Relaxed structures from a DFT study of the gas-phase oxidative addition Ru(CH3)Cp(CO) + CH4 → RuH(CH3)2Cp(CO)

They can include metastable forms and fragments. Learned potentials proposed many of the starting structures.

A free molecule (8 C, 12 H, 1 O and 1 Ru atoms, singlet), relaxed in ωB97X-D3(BJ):
22
pbc="F F F"
Ru 0.359 -0.209 -0.184
C -1.092 -1.697 -0.66
H -1.43 -1.61 -1.705
H -1.966 -1.557 -0.007
H -0.716 -2.719 -0.509
C -0.136 -1.045 1.725
H 0.487 -0.583 2.508
H -0.003 -2.134 1.772
H -1.192 -0.825 1.934
C -0.52 1.702 0.679
H -1.019 1.736 1.647
C 0.878 1.88 0.456
H 1.624 2.11 1.215
C 1.115 1.729 -0.947
H 2.075 1.83 -1.452
C -0.141 1.455 -1.578
H -0.304 1.296 -2.643
C -1.15 1.442 -0.569
H -2.21 1.247 -0.723
C 1.866 -1.213 0.162
O 2.8 -1.842 0.379
H 0.674 -0.995 -1.501

An intermediate (8 C, 12 H, 1 O and 1 Ru atoms, singlet), relaxed in ωB97X-D3(BJ):
22
pbc="F F F"
Ru -0.092 -0.16 -0.337
C 2.002 0.092 -0.407
H 2.554 -0.835 -0.637
H 2.301 0.84 -1.16
H 2.356 0.451 0.577
C -0.282 1.982 0.233
H 0.593 2.612 0.391
C -0.947 1.222 1.219
H -0.701 1.195 2.28
C -2.031 0.504 0.58
H -2.749 -0.146 1.08
C -2.018 0.83 -0.793
H -2.713 0.464 -1.548
C -0.894 1.709 -1.035
H -0.631 2.171 -1.986
C 0.076 -1.09 -1.93
O 0.155 -1.608 -2.955
C 0.632 -2.018 1.291
H 0.893 -1.141 1.89
H -0.118 -1.86 0.446
H 0.08 -2.732 1.919
H 1.536 -2.481 0.882
